[hybrid DFT (HSE06)] CdHg2Te3 [Imm2, #44]: calculated bandgap energy = 0.41 eV
[OFR2] AlBSe4Zn [I-4, #82]: calculated bandgap energy = 2.53 eV
[DFT (r2SCAN)] BaCu2 [P6/mmm, #191], in the BaAu2 lattice: calculated bandgap energy = 0.00 eV
[hybrid DFT (HSE06)] indium(III) phosphate [Cmmm, #65], sheared by +5.4% between the [010] and [100] axes: calculated bandgap energy = 3.20 eV [experiment: unstrained InPO4 (orthorhombic, Cmcm): band gap = 4.5 eV]